Simulation summary

compound, symmetry, system, functional, remark, result
"bare, unpassivated (110) In0.5Ga0.5As", -, "surface As atom (bonded to Ga and 2 In, and to Si of the adsorbate; 0.4 Å below the adsorbate-free surface's top heavy atom) beside reacted SiH2I2 (split into H2ISi (on As) and I (on In)), at a coverage of 0.69/nm²", r2SCAN ΔSCF on r2SCAN+rVV10 geometries, "its lab check passed, but had no case like this; the alloy is an ordered stand-in; other products may be lower", core-level As 3d5/2 binding-energy shift (relative to the substrate's own line) 0.52 eV; initial-state part of the As 3d5/2 shift (relative to the substrate's own line) 0.29 eV; final-state (screening) part of the As 3d5/2 shift (relative to the substrate's own line) 0.23 eV
amorphous In-Ga-Zn oxide (In:Ga:Zn = 3:2:1), -, "O atom (bonded to 2 In and 2 Ga; 2.94 Å from the defect) at an O vacancy holding two H (charge 0; as two H on metals; the missing O was bonded to 1 In and 2 Ga; nearest metals Ga at 2.1 Å, In at 2.1 Å, Ga at 2.4 Å, Ga at 3.2 Å and In at 3.7 Å)", LAK on r2SCAN geometries, such values missed their lab check; a learned potential made the glass, quadrupole coupling C_Q of ¹⁷O -2.45 MHz
amorphous oxide with a metal composition of In:Ga:Zn = 1:1:4, -, "O atom (bonded to 1 Ga and 3 Zn at 1.89 to 2.00 Å), defect-free quenched configuration #6", HSE06 on r2SCAN geometries, such values missed their lab check; a learned potential made the glass, quadrupole coupling C_Q of ¹⁷O -2.37 MHz
dmap* + HCOOH* → Hdmap* + HCOO* on Cu(111), -, "Hdmap: 1-dimethylamino-2-propanol, dmap: 1-dimethylamino-2-propoxide", r2SCAN+rVV10//rev-vdW-DF2, not checked against measurements, reaction energy (each species adsorbed separately) 0.02 eV
adsorbed HCl on Si-terminated TaSi2(10-12) carrying 9.2 pre-adsorbed Cl per nm², -, simulation cell of 1.53 nm² in the surface plane, optB88-vdW//rev-vdW-DF2, the same calculation in rev-vdW-DF2 missed its lab check on clean surfaces; the surface itself rearranges; the layer has a lower arrangement that the search missed; may include a further rebuilding of the surface; the layer is metastable, adsorption energy (negative if bound) -0.26 eV; change in adsorption energy from the clean surface (positive if weaker) 0.01 eV
B on Si's site with added H near the interface of pseudomorphic Si0.75Ge0.25 on Si(001), -, "depth in Si = 0.7 Å, relative to interface 1", HSE06, one site in one model; not checked against measurements, binding energy (positive if bound) relative to interstitial H 6.8 Å into the Si (Fermi level at the VBM of Si0.75Ge0.25) 0.88 eV; binding energy (positive if bound) relative to interstitial H 6.8 Å into the Si (Fermi level at mid-gap of Si0.75Ge0.25) 0.88 eV; binding energy (positive if bound) relative to interstitial H 6.8 Å into the Si (Fermi level at the CBM of Si0.75Ge0.25) 0.09 eV
o-HfO2, "Pca21, No. 29", "W replacing Hf, charge +1, spin 1/2, about C1 symmetry, nucleus: O with 1 W at 1.93 Å and 2 Hf at 2.21 to 2.22 Å, 1.93 Å from the atom with the most spin", HSE06, the electron may be partly the host's own, principal ¹⁷O hyperfine value (smallest in size) 8.17 MHz; principal ¹⁷O hyperfine value (middle in size) 10.4 MHz; principal ¹⁷O hyperfine value (largest in size) -19.6 MHz; core-polarization part of the isotropic ¹⁷O hyperfine coupling 5.28 MHz
Si2N2O, Cmc21, "Al on Si's site next to Al on Si's site, charge +1, spin 3/2, about C1 symmetry, nucleus: Si with 1 O at 1.61 Å and 3 N at 1.70 to 1.77 Å, 3.51 Å from the atom with the most spin", PBEsol on HSE06 geometries, not a gapped ground state in this method, net spin on the atom (in its Voronoi cell) 0.001 electrons
Ta(N(CH3)2)5(g) + H(g) → Ta(CH3NCH2)(N(CH3)2)4(g) + H2(g), -, -, ωB97X-D3(BJ), -, reaction entropy at 298 K and 1 bar 31.5 J/(mol K); zero-point contribution to the reaction enthalpy -10.4 kJ/mol
O monovacancy close to the am-Al2O3/beta-Ga2O3(-201) heterointerface, -, "6.0 Å into β-Ga2O3 from interface 1, site bonded to 4 Ga", HISS, one site in one model; the same calculation in HSE06 missed its lab check, transition level above valence band of β-Ga2O3 (+2/0) 3.96 eV
oxygen-assisted abstraction Rh(CH2CHCH2)(CO)2* + O* → Rh(CH2CHCH2)(CO)* + CO2* on Rh(211) precovered with 7.5 O per nm², -, simulation cell of 1.07 nm² in the surface plane, rev-vdW-DF2, "this method missed its lab check on clean surfaces' barriers; the layer rearranges into a higher form than its reference, and a lower one may exist; the barrier may be too low, as DFT didn't follow the whole path; DFT didn't follow the whole path", activation barrier from the separately adsorbed reactants 1.34 eV
zinc-blende Si0.5Ge0.5, -, "B interstitial, atomically ordered alloy, net magnetization 0 μB/cell (q = +1), 1 μB/cell (q = 0), metastable structure at q = 0", r²SCAN, "one charge is never the lowest (negative U); from an extrapolated curve; such barriers missed their lab check, and real ones can be far lower", Marcus capture barrier (electron capture at charge +1) 0.03 eV; Marcus capture barrier (hole capture at charge 0) 0.71 eV
amorphous In-Zn oxide (In:Zn = 2:1), -, "Zn atom (bonded to 4 O; 2.97 Å from the defect) at interstitial H (charge -1; as H on metal; nearest metals Zn at 1.7 Å, In at 1.9 Å, Zn at 2.8 Å, Zn at 3.0 Å and Zn at 3.4 Å)", r²SCAN, such values missed their lab check; a learned potential made the glass; usually not the lowest form at this charge; includes a lasting rearrangement of the glass, quadrupole coupling C_Q of ⁶⁷Zn 21.5 MHz; field-gradient asymmetry η 0.56
a single W adatom on two layers of pseudomorphic Ru on Ir(111), -, -, RPBE, not checked against measurements; the added element's arrangement is assumed, hopping diffusion barrier in the easiest direction 0.570 eV
interstitially incorporated Rh in amorphous Ga2O3, -, "q = +1, ensemble mean over amorphous models, lowest-energy site in each", r²SCAN, this method missed its lab check; a learned potential made the glass, distance from Rh to its nearest atom 1.97 Å
1T-HfS2, "P-3m1, No. 164", Ba replacing Hf, r2SCAN+rVV10 with HSE06 band edges, -, highest stable charge 2 e